- α-cristobalite SiO$_2$(101) with a single-silanol density of 4.9 nm⁻², gain peak (mostly the antisymmetric Si-O stretch of O bonded to two Si) in the infrared difference spectrum (after less before, reacting groups only, field normal to the surface, 20 cm-1 line width) of the step O-H* + SiH2I2 → O-SiH2I* + HI, lateral cell size 1.6 nm²: r²SCAN+rVV10 (remark: such values missed their lab check in r2SCAN+rVV10; the product may have lower forms) wave number (harmonic) 1172 1/cm
- (001) face of silicon (2×1 structure, rest of the surface covered with H), band of the Si-C stretch of CH bonded to C and Si (mixed with the motion of the slab's own bonds; 2 modes per cell) at the reacting site after the step C2H2(g) → C2H2* (at the two atoms of one dimer (bare Si and bare Si)), lateral cell size 2.4 nm²: r²SCAN+rVV10 (remark: the product may have lower forms) intensity-weighted average harmonic wavenumber 712 1/cm, harmonic wavenumber ν̃ of the deuterated analogue (D instead of H) 635 1/cm
- (0001) surface of β-Si$_3$N$_4$ bearing 6.0 NH$_2$ and 6.0 NH per square nanometer, band of the umbrella of CH3 bonded to N (6 modes per cell) at the reacting site after the step N-H* + Hf(NMe2)4 → N-Hf(NMe2)3* + HNMe2, lateral cell size 1.5 nm²: PBEsol (remark: such values missed their lab check in r2SCAN+rVV10; the product may have lower forms) intensity-weighted average harmonic wavenumber 1369 1/cm
- ($\bar{1}$11) facet of monoclinic HfO$_2$ hydroxylated to 2.3 terminal and 2.3 bridging OH sites per nm², loss peak (mostly the bend of OH bonded to two Hf) in the infrared difference spectrum (after less before, reacting groups only, field normal to the surface, 20 cm-1 line width) of the step O-H* + HfBr4 → O-HfBr3* + HBr, lateral cell size 1.3 nm²: r²SCAN+rVV10 (remark: such values missed their lab check in r2SCAN+rVV10; the product may have lower forms) wave number (harmonic) 1080 1/cm